[SevenNet-0 (machine-learned potential)] Al2LaO6Y (No. 123) (remark: without LO-TO splitting): ω_max(Γ) = 784 cm⁻¹
[GGA-PBE] NbP2Ta (No. 44), (001) biaxial strain, ε = +1.6%: volume per atom = 16 Å³/atom
[rev-vdW-DF2] Al3LaPt (No. 107): volume per atom = 20 Å³/atom
[GGA-PBEsol] BInNSb (No. 156): lowest optical-branch frequency at the BZ center (negative for an imaginary mode) = 64.05 cm⁻¹